Simulation summary

HSE06 predicts that CaGa4O7 in C2/c has a minimum direct CB1–CB2 splitting near the CBM (HSE06, up to 5 eV) of 2.85 eV. HSE06 gives Pt₃Ba₄O₉ in P1 a minimum direct CB1–CB2 splitting near the CBM (HSE06, up to 5 eV) of 0.02 eV. HSE06 predicts that Sc₄C₃ in I4̄3d has a minimum direct CB1–CB2 splitting near the CBM (HSE06, up to 5 eV) of 0.00 eV. HSE06 predicts that HoTaO4 in P2/c (remark: without spin-orbit coupling) has a minimum direct CB1–CB2 splitting near the CBM (HSE06, up to 5 eV) of 0.14 eV.